CdCu2GeS2Se2 (C2); perturbation theory (r2SCAN); electronic permittivity, as AMSET was given it: 9.7
Cu2O3Pd2 (I4_1/amd), temperature: 900, bands: hse06, carriers: electrons, doping: 19; perturbation theory (r2SCAN+U); electronic permittivity, as AMSET was given it: 9.1
HfSnTe3 (Fddd), temperature: 600, bands: hse06, carriers: holes, doping: 19; perturbation theory (r2SCAN); electronic permittivity, as AMSET was given it: 13.4
Al2InSb3 (Cc); perturbation theory (r2SCAN); electronic permittivity, as AMSET was given it: 11.3
Ag2HgSiTe4 (I-4), temperature: 600, bands: hse06, carriers: holes, doping: 19; perturbation theory (r2SCAN); electronic permittivity, as AMSET was given it: 10.8
BaCa4Se5 (R-3m), temperature: 300, bands: hse06, carriers: holes, doping: 19; perturbation theory (r2SCAN); electronic permittivity, as AMSET was given it: 5.1
Pb2SeS (R-3m), temperature: 600, bands: hse06, carriers: holes, doping: 19; perturbation theory (r2SCAN); electronic permittivity, as AMSET was given it: 15.9
InLiSb4 (F222), temperature: 600, bands: hse06, carriers: electrons, doping: 19; perturbation theory (r2SCAN); electronic permittivity, as AMSET was given it: 15.5
Zn3TeSe2 (Cc); perturbation theory (r2SCAN); electronic permittivity, as AMSET was given it: 6.9
GaInSeTe (R3m), temperature: 300, bands: hse06, carriers: electrons, doping: 19; perturbation theory (r2SCAN); electronic permittivity, as AMSET was given it: 7.9
In2KTe4Tl (I422), temperature: 600, bands: hse06, carriers: electrons, doping: 19; perturbation theory (r2SCAN); electronic permittivity, as AMSET was given it: 9.1
Ag3Cu3Ta2Te8 (R3m), temperature: 600, bands: hse06, carriers: electrons, doping: 19; perturbation theory (r2SCAN); electronic permittivity, as AMSET was given it: 7.4
La6MoO12 (R-3); perturbation theory (r2SCAN); electronic permittivity, as AMSET was given it: 4.6
Cu2HgSi2Te8Zn2 (P-4), temperature: 600, bands: hse06, carriers: holes, doping: 19; perturbation theory (r2SCAN); electronic permittivity, as AMSET was given it: 10.4
HgMg2Te3 (I-4m2), temperature: 900, bands: hse06, carriers: holes, doping: 19; perturbation theory (r2SCAN); electronic permittivity, as AMSET was given it: 6.7
GeI2Sr2 (P2_1/m), temperature: 600, bands: hse06, carriers: electrons, doping: 19; perturbation theory (r2SCAN); electronic permittivity, as AMSET was given it: 6.4
IMoS (F-43m), temperature: 900, bands: hse06, carriers: electrons, doping: 19; perturbation theory (r2SCAN); electronic permittivity, as AMSET was given it: 8.5
As3Ge2P (Pmm2), temperature: 900, bands: hse06, carriers: holes, doping: 19; perturbation theory (r2SCAN); electronic permittivity, as AMSET was given it: 12.3
Cu3Au3Ta2Te8 (R3m), temperature: 600, bands: hse06, carriers: holes, doping: 19; perturbation theory (r2SCAN); electronic permittivity, as AMSET was given it: 9.4
cinnabar HgTe (P3121), temperature: 300, bands: hse06, carriers: electrons, doping: 19; perturbation theory (r2SCAN); electronic permittivity, as AMSET was given it: 14.4
As2BaGeSn (P4_2mc), temperature: 300, bands: hse06, carriers: electrons, doping: 19; perturbation theory (r2SCAN); electronic permittivity, as AMSET was given it: 12.2
chalcopyrite MgSb2Sn, temperature: 900, bands: hse06, carriers: holes, doping: 19; perturbation theory (r2SCAN); electronic permittivity, as AMSET was given it: 12.0
CaMgSn2Te4 (P4mm), temperature: 300, bands: hse06, carriers: holes, doping: 19; perturbation theory (r2SCAN); electronic permittivity, as AMSET was given it: 23.8
YZr2Ni3InBi2 (Imm2), temperature: 900, bands: hse06, carriers: electrons, doping: 19; perturbation theory (r2SCAN); electronic permittivity, as AMSET was given it: 21.0